Calculated properties

The point defect Si_i in 4H-SiC [P6_3mc, hexagonal] (4H polytype, charge -1, spin 1/2, about C1 symmetry, nucleus: Si with 2 C at 1.79 to 1.85 Å and 3 Si at 2.04 to 2.48 Å, part of the defect and with the most spin) was studied in DFT-HSE06 (remark: this charge is never the stable one; the isotropic part lacks core polarization), where its isotropic ²⁹Si hyperfine coupling a equals -203 MHz and its axial ²⁹Si hyperfine coupling b (A∥ = a + 2b) equals -56.0 MHz.
The B_Si–Sn_Si pair in alpha-quartz SiO2 (charge 0, spin 1/2, about C1 symmetry, nucleus: Si with 4 O at 1.60 to 1.65 Å, 3.11 Å from the atom with the most spin) was studied in DD-PBE0 on HSE06 geometries (remark: the isotropic part lacks core polarization), where its isotropic ²⁹Si hyperfine coupling a equals 17.8 MHz and its axial ²⁹Si hyperfine coupling b (A∥ = a + 2b) equals -0.44 MHz.